MnZnSe2 (P3m1), -2.4% biaxial strain in the (11-20) plane
functional: r2SCAN
magnetic moment per atom: 1.25 μB/atom

rhombohedral intermetallic CoCu (R-3m)
functional: optB88-vdW
magnetic moment per atom: 0.78 μB/atom